{"compound": "monoclinic YNb2N4", "space_group": "C2/m", "method": "r2SCAN", "net moment [μB per atom]": 0.00}
{"compound": "orthorhombic KSc2F7", "space_group": "Cmmm", "method": "PBEsol", "net moment [μB per atom]": 0.00}